{"compound": "CaMg3Si3O10", "space_group": "P-1", "method": "r²SCAN", "nearest-neighbour bond length d(Si–O) [angstrom]": 1.57, "nearest-neighbour bond length d(Mg–O) [angstrom]": 1.96, "nearest-neighbour bond length d(Ca–O) [angstrom]": 2.29}